Formula; System; Method; Remark; Bader charge of the reacting O atom at the transition state [e]; Bader charge of the reacting Ga atom at the transition state [e]; Bader charge of the reacting H atom at the transition state [e]; Bader charge of the reacting Zr atom at the transition state [e]; Bader charge of the reacting N atom at the transition state [e]
OH-covered a-InGaZnO4 with 6.9 OH nm⁻²; "reaction O-H* + O-Zr(C5H5)(NMe2)2* → (O)2Zr(C5H5)(NMe2)* + HNMe2 (later ligand exchange; following O-H* + ZrCp(NMe2)3 → O-Zr(C5H5)(NMe2)2* + HNMe2; the grafted Zr is bonded to two O of the surface), 1.16 nm² slab cell"; r2SCAN+rVV10; one patch of a glass that a learned potential made; -1.31; 1.86; 0.57; 2.43; -1.22